Br1 Cu1 Lu1 N1 [P3m1] by DFT-PBEsol (remark: without LO-TO splitting) → highest zone-center phonon 615 cm-1